optB86b-vdW predicts that S substituting for N (next to 2 Hf, 1 Ti and 3 Zr) in HfZr2TiN4 [P2/m] (12.5% S) has a density of states N(E) averaged over approximately E_F ± 0.4 eV of 0.340 states/eV per atom.

DFT (r2SCAN) predicts that Pd6SiGe2 [P-6] has a density of states N(E) averaged over approximately E_F ± 0.4 eV of 0.207 states/eV per atom.

LAK gives Sn2Mo2S7Se [P3m1] a density of states N(E) averaged over approximately E_F ± 0.4 eV of 0.140 states/eV per atom.

DFT-PBE predicts that a neutral Hf vacancy (V_Hf) (site 2 of 2) in Hf2ZrW3N6 [P-6] (cell size N_atoms = 36) has a density of states N(E) averaged over approximately E_F ± 0.4 eV of 0.246 states/eV per atom.

revTPSS predicts that C15 NaPt2 [Fd-3m] (remark: doubtful) has a density of states N(E) averaged over approximately E_F ± 0.4 eV of 0.405 states/eV per atom.

DFT (r2SCAN) predicts that a neutral vanadium vacancy (Vac_V) in Rb4VS4 [P-43m] (cell size N_atoms = 36) has a density of states N(E) averaged over approximately E_F ± 0.4 eV of 0.195 states/eV per atom, a degree of spin polarisation around E_F of -60.96 %, a total spin moment m_s of the cell of 0.994 Bohr magnetons and a largest single-site spin moment (m_max) of 0.134 Bohr magnetons.

revTPSS predicts that a neutral Ti vacancy (V_Ti) in Ti4H5 [P-42m] (cell size N_atoms = 36) has a density of states N(E) averaged over approximately E_F ± 0.4 eV of 0.518 states/eV per atom.

DFT (r2SCAN) gives A15 Nb3Sn [Pm-3n] a density of states N(E) averaged over approximately E_F ± 0.4 eV of 1.105 states/eV per atom and a largest normal-mode wavenumber at the simulation cell's Brillouin-zone center of 202.7 cm-1.

DFT-PBEsol gives marcasite-type copper diselenide a density of states N(E) averaged over approximately E_F ± 0.4 eV of 0.467 states/eV per atom.

GFN1-xTB (tight binding) predicts that a neutral Nb vacancy (V_Nb) in NbMoSSe3 [P3m1] (cell size N_atoms = 24) (remark: doubtful: the average over energy may be far from the value at the Fermi level itself, and can even change the other way) has a density of states N(E) averaged over approximately E_F ± 0.4 eV of 0.539 states/eV per atom.

DFT-PBE gives the (100) face of IrPtGe2 [Pmn21] (5.5 Å slab) a density of states N(E) averaged over approximately E_F ± 0.4 eV of 0.455 states/eV per atom.

DFT-PBEsol gives a neutral As vacancy in ThCr2Si2-type BaRh2As2 [I4/mmm] (25-atom cell) a density of states N(E) averaged over approximately E_F ± 0.4 eV of 0.545 states/eV per atom.

DFT (r2SCAN) gives Ti3Ta3Ru4Cu2 [P-3m1] a density of states N(E) averaged over approximately E_F ± 0.4 eV of 0.509 states/eV per atom.

DFT (r2SCAN) gives S substituting for C (S_C) in Nb4WCN4 [P3m1] (1 of 4 replaced) a density of states N(E) averaged over approximately E_F ± 0.4 eV of 0.163 states/eV per atom.

DFT-PBE predicts that W substituting for Zr (W_Zr) in Zr3Ti2Si3 [P63/mcm] (1 of 12 replaced) has a density of states N(E) averaged over approximately E_F ± 0.4 eV of 0.647 states/eV per atom.

RPBE predicts that a neutral Co vacancy (V_Co) in CoNiSi4 [P4/mmm] ((001)-oriented, in-plane biaxial strain of -2%, supercell size 24 atoms) has a density of states N(E) averaged over approximately E_F ± 0.4 eV of 0.227 states/eV per atom.